DFT results

crystal	space group	case	functional	remark	result
tetragonal strontium titanium oxide	I4/mcm	complex of F substituting for O and Mg substituting for Ti (F_O–Mg_Ti), charge 0, spin 1/2, on the O site with 4 Sr and 2 Ti at a mean 2.49 Å, about C1 symmetry, nucleus: Mg with 5 O at 1.99 to 2.04 Å and 1 F at 2.02 Å, part of the defect, 2.04 Å from the atom with the most spin	PBEsol on HSE06 geometries	this charge is never the stable one; some of the distortion may be the host's own; the isotropic part lacks core polarization	isotropic ²⁵Mg hyperfine coupling a 1.59 MHz; axial ²⁵Mg hyperfine coupling b (A∥ = a + 2b) -0.15 MHz
zinc-blende SiGe	F-43m	Sn on Ge's site next to a vacancy of Si, an ordered alloy, in its lowest form at each charge	DD-r2SCAN	not checked against measurements	lowest principal value of the elastic dipole (positive if it expands the crystal) (charge -2, Fermi level at the valence band top) -21.8 eV; middle principal value of the elastic dipole (positive if it expands the crystal) (charge -2, Fermi level at the valence band top) 1.3 eV; highest principal value of the elastic dipole (positive if it expands the crystal) (charge -2, Fermi level at the valence band top) 1.3 eV
initially bare Rh(111), after adsorbing 12.1 Br per nm²	-	reaction HBr(g) → Br(surface) + 1/2 H2(g), 0.75 nm² cell	r2SCAN+rVV10	this method missed its lab check; a rebuilt layer, which a real surface needn't reach; r2SCAN+rVV10's magnetism here may be an artefact	mean reaction energy (from zero up to this coverage) -0.90 eV
non-crystalline Ga2O3	-	Ga atom (neighbours O at 1.87, 1.87 and 1.87 Å; H at 1.52 Å; nearest metal Ga at 2.94 Å; 1.52 Å from the defect) at an O vacancy holding one H (charge -1; as H on metal; the missing O was bonded to 3 Ga; nearest metals Ga at 1.6 Å, Ga at 1.9 Å, Ga at 2.1 Å, Ga at 3.2 Å and Ga at 3.4 Å)	LAK ΔSCF on r2SCAN geometries	not checked against measurements; a learned potential made the glass; metals trap two of the electrons; without the cell's charged background, about 0.2 eV higher per unit of positive charge	core-level Ga 2p binding-energy shift (relative to its element's mean in the defect-free film) -0.27 eV
interstitial B at the coincidence interface of Si-terminated CoSi2(111) with two sheets of graphene	-	one solute atom per 1.10 nm², matched at 3:7 surface cells, rotated by 10.9°, graphene strained by 0.1% and 0.1%	rev-vdW-DF2	not checked against measurements; an idealized interface, with no sites tried inside the graphene; it's nearly two separate defects in one place	segregation energy from its most stable form, which pushes one Co off its site into an interstice, in bulk CoSi2 (negative if bound) (most stable site) -0.60 eV
fluorinated (111) facet of bixbyite In2O3 carrying 3.4 F per square nanometre	-	ligand transfer F* + AlCl(CH3)2 → CH3* + AlFCl(CH3), which hands CH3 to a top In atom (originally bonded to 3 O and 3 F; already with 1 CH3 in place of as many F), lateral cell area of 1.78 nm²	HSE06-D3(BJ)//r2SCAN+rVV10	not checked against measurements; the reagent may bind far more strongly at the surface's O	adsorption energy before reaction (negative if bound) -2.48 eV
amorphous oxide of In and Ga in the atomic ratio 1:5	-	Ga atom (bonded to 4 O; 3.78 Å from the defect) at an O vacancy with one H 3.2 Å away (charge -1; as H on metal; the missing O was bonded to 3 Ga; the metals nearest to the vacant site are Ga at 1.6 Å, In at 1.8 Å, Ga at 2.1 Å, Ga at 3.1 Å and Ga at 3.4 Å)	DFT (r2SCAN)	not checked against measurements; a learned potential made the glass; metals trap two of the electrons, and in HSE06 such forms are almost never as stable as charge +1; without the cell's charged background, about 0.2 eV higher per unit of positive charge; with the core hole its sign may differ	initial-state Ga 1s binding-energy shift (relative to its element's mean in the defect-free film) 0.23 eV; initial-state Ga 1s binding-energy shift (relative to the same atom without the defect) 0.23 eV
orthorhombic ZrSi2 (zirconium disilicide)	Cmcm	iridium impurity atoms dissolved, element-rich limits at μi = μi(pure element) or where a vacancy formation energy reaches zero, other compounds neglected	PBEsol on r2SCAN geometries	not checked against measurements	equilibrium activation energy of diffusion as an interstitial, from its most stable site (Zr-rich) 3.42 eV; equilibrium activation energy of diffusion as an interstitial, from its most stable site (Si-rich) 3.15 eV